DFT results

Q: What does r2SCAN+rVV10 give for the (001) face of Cu2S4SrTi (space group P222_1, #17)?
A: The semilocal ionization energy is 3.07 eV and the electron affinity at the semilocal level is 1.58 eV.